Computed values

C-site Li (Li$_\text{C}$) in 4H-SiC (on the 2a site with 4 Si neighbours at a mean 1.89 Å) was studied in r²SCAN (remark: this charge state isn't settled), where its Bader charge of the Li atom in charge state +1 equals 0.80 e.

an N vacancy near the interface of Si$_{3}$N$_{4}$ on polar Al$_{0.25}$Ga$_{0.75}$N surfaces (1.8 Å into the amorphous Si3N4 from interface 2, the N face, (000-1), of Al0.25Ga0.75N against Si3N4, at a site bonded to 3 Si) was studied in HISS (remark: one site in one model; the carrier is trapped on other atoms nearby; the same calculation in HSE06 missed its lab check), where its effective electron correlation energy, U_eff, of the defect in charge state +1 equals 0.95 eV and its effective electron correlation energy, U_eff, of the defect in charge state 0 equals -1.18 eV.

Within ωB97X-D3(BJ), gaseous SI (name: sulfur monoiodide) is found to have a Hirshfeld partial charge on sulfur of -0.08 e, a Hirshfeld partial charge on iodine of 0.08 e, a Hirshfeld spin density on S of 0.77 and a Hirshfeld spin density on I of 0.23.

a rearranged form of bare monoclinic HfO2(001), after adsorbing 11.4 HBr per nm² (1.05 nm² cell) was studied in r2SCAN+rVV10 (remark: a rebuilt layer, which a real surface needn't reach; from a provisional projection), where its ICOHP_avg,before of retained O–Hf back bonds for surface O that ends up bonded to 1 added H equals -5.26 eV and its ⟨ICOHP⟩ of intact O–Hf backbonds, after modification, surface O with 1 added H equals -4.22 eV.

Within r2SCAN-D4//ωB97X-D3(BJ), the gas-phase dissociative electron attachment e⁻ + Ir(hfac)(CO) → Ir(hfac)⁻ + CO (hfac: hexafluoroacetylacetonato) (remark: not checked against measurements) is found to have a thermochemical threshold E$_{th}$(0 K) of 1.42 eV.

F occupying the oxygen site in a-InGaZnO$_{4}$ cooled from the melt at 270 K/ps (at an O site originally bonded to Ga at 1.90 Å, Zn at 1.98 Å, Zn at 2.05 Å, In at 2.19 Å) was studied in HSE (remark: a learned potential made the glass; not checked against measurements; one site in one model), where its ΔE$_{rxn}$ of O vacancy filling (½F$_{2}$ reference, charge 0 → +1, E$_{F}$ = E$_{C}$, negative when favored) equals -4.96 eV and its ΔE$_{rxn}$ of O vacancy filling (½F$_{2}$ reference, charge +2 → +1, E$_{F}$ = E$_{C}$, negative when favored) equals -4.00 eV.

Within RPBE on r2SCAN+rVV10 geometries, single Rh atom on freestanding monolayer 1H-MoS$_{2}$ with a V_Mo defect (remark: the same calculation in r2SCAN+rVV10 missed its lab check) is found to have a binding energy at the global-minimum site with respect to the free atom, positive if bound of 8.01 eV, a penetration transition-state energy vs. free atom of -4.68 eV, a ΔE at the most stable site, relative to an adatom on the defect-free sheet of -5.66 eV and an energy relative to an adatom on the pristine sheet at the transition state for passing through of -2.33 eV.

monoclinic (P21/c) ZrO2 with Ge on 25% of the cation sites (stress-free, one quasi-random Zr24Ge8O64 cell) was studied in r2SCAN+rVV10 (remark: the monoclinic phase is strongly distorted), where its ε$_{r}$^S (static, mean) equals 22.7, its lowest principal low-frequency permittivity at constant strain, electronic plus ionic equals 16.4, its second-largest principal static permittivity at constant strain equals 22.9 and its maximum principal value of the clamped static dielectric tensor (constant strain) equals 28.7.

the reaction Ni(acac)2* → Ni(CH3C(O)CHC(CH2)O)(acac)* + H* on Ni/Si-terminated NiSi(111) precovered with 2.6 Si per nm² (1.54 nm² cell, acac: acetylacetonate) was studied in RPBE//rev-vdW-DF2 (remark: it binds differently on the clean surface), where its ΔΔE_TS (covered − clean, each vs. gas phase) equals 1.26 eV.

Within r2SCAN with HSE06 band edges + a polaron self-interaction correction, Hf-site Sb (Sb$_\text{Hf}$) in zircon-type HfSiO$_{4}$ (remark: may be too deep; a charge may not be stable; the host's gap may be too narrow; this method missed its lab check) is found to have a (0/+1) donor level above the valence band of 3.14 eV, a (0/+1) donor level below the conduction band of 4.11 eV, a (-1/0) acceptor level above the valence band of 3.27 eV and a (-1/0) acceptor level below the conduction band of 3.98 eV.

Within r2SCAN+rVV10, the reaction N-H* + Ru(EtCp)2 → N-Ru(EtCp)* + EtCpH (Ru(EtCp)2 = bis(ethylcyclopentadienyl)ruthenium) at a full inhibitor layer of hexafluoroacetylacetone (enol) (bound by Hhfac + NH2* → C5HO2F6* + NH3; 1.7 per nm²), less one molecule per cell, on amorphous Si3N4 with 4.3 NH2 and 4.3 NH per nm² (1.16 nm² cell) (remark: one patch of a glass that a learned potential made; the slab has a lower form) is found to have a reacting H-C distance at the transition state of 1.31 Å, a reacting Ru-N distance at the transition state of 2.16 Å, a reacting N-H distance at the transition state of 1.40 Å, a shortest reacting Ru–C distance at the TS (of 5) of 2.19 Å and a maximum reacting Ru-C separation at the transition state among 5 of 2.99 Å.

Within HSEsol, Si-site P next to Si-site B (P$_\text{Si}$–B$_\text{Si}$) in α-quartz SiO$_{2}$ (P3$_{2}$21) (in its lowest form at each charge) (remark: not checked against measurements) is found to have a relaxation volume ΔV$_{rel}$ of the +1 charge state, Fermi energy at the valence band edge of -27.8 Å3 and a relaxation volume ΔV$_{rel}$ of the +1 charge state, Fermi energy at the conduction band edge of -11.1 Å3.

Within a collision-limit estimate on PBE0-D3(BJ), the gas-phase reaction Co(triaz)3 → Co(triaz)2 + triaz (triaz: 1,3-diisopropyltriazenido) (remark: not checked against measurements; the functionals disagree widely; a ground state's spin is unsure) is found to have a common logarithm of an upper bound on the high-pressure-limit rate constant in s⁻¹ at 200 °C of 7.3, a common logarithm of an upper bound on the high-pressure-limit rate constant in s⁻¹ at 300 °C of 10.5 and a common logarithm of an upper bound on the high-pressure-limit rate constant in s⁻¹ at 400 °C of 12.7.

An O atom (bonded to 2 Ga and 1 Zn; 3.46 Å from the defect) at interstitial H (charge -1; as a hydroxyl; nearest metals Ga at 2.4 Å, Ga at 2.5 Å, Zn at 2.5 Å, Ga at 2.7 Å and Ga at 2.9 Å) in a-GaZnO (Ga:Zn = 1:1) was studied in HSE06 on r2SCAN geometries (remark: such values missed their lab check; a learned potential made the glass; metals trap two of the electrons, and in HSE06 such forms are almost never as stable as charge +1; includes a lasting rearrangement of the glass), where its nuclear quadrupole coupling constant C_Q of ¹⁷O equals 4.35 MHz.

the gas-phase reaction ZrF4(AsH3) → ZrF4 + AsH3 was studied in PBE0-D3(BJ), where its Zr-As bond length to the leaving ligand in the reactant equals 3.117 Å, its total Wiberg-Mayer bond index to the leaving ligand equals 0.24, its inverse compliance constant of the breaking bond equals 25 N/m, its Bader charge of the leaving ligand in the reactant equals 0.08 e and its D$_{e}$ (frozen fragment geometries) equals 47 kJ/mol.

Within ωB97X-D3(BJ), gaseous PtO2⁺ (doublet, cation of: platinum dioxide) is found to have a harmonic wavenumber of normal mode 1 of 4 in order of increasing frequency of 137 cm⁻¹, a harmonic wavenumber of normal mode 2 of 4 in order of increasing frequency of 138 cm⁻¹, a harmonic wavenumber of normal mode 3 of 4 in order of increasing frequency of 661 cm⁻¹ and a harmonic wavenumber of normal mode 4 of 4 in order of increasing frequency of 773 cm⁻¹.

A Zn atom (bonded to 4 O; 3.62 Å from the defect) at interstitial H (charge -1; as H on metal; nearest metals Zn at 1.7 Å, In at 1.9 Å, Zn at 2.8 Å, Zn at 2.9 Å and Zn at 3.2 Å) in amorphous indium gallium zinc oxide with an atomic ratio of In:Ga:Zn = 1:3:6 was studied in r²SCAN (remark: such values missed their lab check; a learned potential made the glass; usually not the lowest form at this charge), where its electric quadrupole interaction constant C_Q(⁶⁷Zn) equals -25.3 MHz and its quadrupolar asymmetry parameter η$_{Q}$ equals 0.15.

Ca$_{2}$Ir$_{2}$Si (C2/c) (r2SCAN structure, axes b < c < a) was studied in r2SCAN + SOC + Boltzmann transport with a constant mean free path (remark: the same calculation in r2SCAN missed its lab check; so anisotropic that a polycrystal's value can lie far from the mean), where its orientationally averaged weak-field ordinary Hall coefficient at 295 K equals 2.72 ×10⁻¹⁰ m³/C.

Within GGA-PBEsol, Sc-substituted wurtzite GaN (8.33% cation-site substitution) ((0001) film at -1% biaxial strain, one quasi-random Ga44Sc4N48 cell) (remark: not checked against measurements) is found to have an a of 3.178 Å and a c-axis lattice parameter of 5.229 Å.

Ni on Ca's site in CaF2 (Fm-3m) was studied in r²SCAN (remark: this charge state isn't settled), where its nearest-neighbor Ni-F distance (charge state -1) equals 1.99 Å, its displacement of Ni from the lattice site in charge state -1 equals 1.15 Å, its nearest-neighbor Ni-F distance (charge state -3) equals 2.05 Å and its displacement of Ni from the lattice site in charge state -3 equals 1.17 Å.

an adatom of Mo on free-standing monolayer MoS2 (2H) under 2% biaxial compression was studied in rev-vdW-DF2, where its most stable charge state for E$_{F}$ at midgap equals 1 e.

Within scalar-relativistic r2SCAN, a free pair of neutral silicon and cobalt atoms (lowest electronic state found, the interaction energy over the bare nuclei's repulsion) (remark: not checked against measurements; r2SCAN's free Co atom has a configuration that isn't the lowest in CCSD(T)) is found to have a ratio of the interatomic potential to the unscreened nuclear Coulomb repulsion at 1.4 Å of 0.00151, a ratio of the interatomic potential to the unscreened nuclear Coulomb repulsion at 1.5 Å of 0.000690, a ratio of the interatomic potential to the unscreened nuclear Coulomb repulsion at 1.6 Å of 4.17e-05, a ratio of the interatomic potential to the unscreened nuclear Coulomb repulsion at 1.8 Å of -0.000741 and a ratio of the interatomic potential to the unscreened nuclear Coulomb repulsion at 2 Å of -0.00110.

The reaction O-H* + Ru(EtCp)2 → O-Ru(EtCp)* + EtCpH (Ru(EtCp)2 = bis(ethylcyclopentadienyl)ruthenium) at a full inhibitor layer of (dimethylamino)trimethylsilane (bound by SiMe3(NMe2) + H* → SiC3H9* + C2H7N; 2.5 per nm²), less one molecule per cell, on Ru(0001) surface covered by disordered RuO$_{2}$ with 3.8 OH/nm² (Ru native-oxide model) (1.57 nm² cell) was studied in rev-vdW-DF2//r2SCAN+rVV10 (remark: not checked against measurements; its electronic state is in doubt; one patch of a glass that a learned potential made), where its reaction energy from the separated reactants to the adsorbed products equals 1.16 eV.

symmetric [1$\bar{1}$00] tilt GB on the (11$\bar{2}$3) plane in hcp Ru was studied in GGA-PBEsol (remark: the same calculation in r2SCAN missed its lab check), where its grain boundary formation energy equals 2.014 J m-2.

The full screw dislocation in GaAs (F$\bar{4}$3m) (Burgers vector 1/2⟨110⟩, line along ⟨110⟩, core structure: shuffle set, in the middle of a six-membered ring, dipole array with cores 20 Å apart) was studied in dielectric-dependent r2SCAN hybrid on r2SCAN geometries (remark: not checked against measurements), where its E/L (core + elastic) equals 0.869 eV/Å.

Tetrakis(dimethylamido)hafnium adsorbed on a full inhibitor layer of (dimethylamino)trimethylsilane (bound by SiMe3(NMe2) → SiC3H9* + C2H6N*; 1.3 per nm²), less one molecule per cell, on clean C54-TiSi$_{2}$(001) surface (1.57 nm² cell) was studied in optB88-vdW//r2SCAN+rVV10 (remark: not checked against measurements; the inhibitors move aside, over an unknown barrier; the slab has a lower form), where its adsorption energy for molecular (undissociated) adsorption, negative if favorable equals -2.83 eV.

wurtzite AlN with Ca on 8.33% of the cation sites and V on 4.17% of the cation sites (stress-free, one quasi-random Al42Ca4V2N48 cell) was studied in r2SCAN+rVV10 (remark: this method missed its lab check), where its ε$_{∞}$,⊥ equals 4.63 and its high-frequency relative permittivity ε$_{∞}$ along c equals 4.85.

aqueous-phase [Y(HO$_{2}$)(H$_{2}$O)$_{6}$]2+ (distorted dodecahedral, singlet, ligand bound by 1 O and 1 OH, protonated at coordinated O; ligand, in any protonation state: peroxide) was studied in B3LYP-D4/C-PCM with no outer waters, where its Y–ligand bond length (O donor) equals 2.205 Å, its bond length from Y to the ligand's OH equals 2.399 Å, its min. Y–water bond length equals 2.405 Å and its longest Y–O(H2O) bond equals 2.426 Å.

Within r2SCAN+rVV10, B-substituted wurtzite Al$_{0.67}$Sc$_{0.33}$N (16.7% cation-site substitution) ((0001) film at +3% biaxial strain, one quasi-random Al24Sc16B8N48 cell, single domain) (remark: not checked against measurements) is found to have an e$_{33}$ of 3.09 C m⁻², an e$_{31}$ of -0.43 C m⁻², an e$_{15}$ of -0.17 C m⁻² and a clamped-film piezoelectric coefficient e$_{31}$,f of -2.69 C m⁻².

The etch step CHF3(g) → CF2 (near the surface, with no covalent bond to it) + F (on 1 Al) + H (on 1 O) (CHF3 breaking its C-F bond) on bare α-Al2O3(0001) (1.37 nm² cell) was studied in transition-state theory on r2SCAN+rVV10 (remark: not checked against measurements), where its log10(rate/s⁻¹) per free site, from the gas at 1 Torr and 250 °C equals 4.5, its log10(rate/s⁻¹) per free site, from the gas at 1 Torr and 600 °C equals 3.6, its log10 of the rate coefficient in s⁻¹ for crossing the activation barrier from the adsorbed state, 25 °C equals 4.7, its log10 of the rate coefficient in s⁻¹ for crossing the activation barrier from the adsorbed state, 250 °C equals 8.1 and its log10 of the rate coefficient in s⁻¹ for crossing the activation barrier from the adsorbed state, 600 °C equals 10.0.

Within r²SCAN, oxygen atom at a regular site near the amorphous Al$_{2}$O$_{3}$/amorphous InGaZn$_{4}$O$_{7}$ interface (6.4 Å into the amorphous InGaZn4O7 from interface 1, total charge +1, reaction: O-H → H on another O, sought towards the channel's middle) (remark: one path at one site in one model; the products have a lower arrangement; not checked against measurements) is found to have an energy of the transition state relative to the final state of 0.48 eV and a total-energy change from initial to final state of 0.07 eV.

Within r2SCAN+rVV10, zb-AlN:Mg,V with Mg on 4.17% and V on 2.08% of cation sites (stress-free, one quasi-random Al45Mg2VN48 cell) is found to have an effective coordination number of N of 3.9 and an average first-shell bond length of N of 1.892 Å.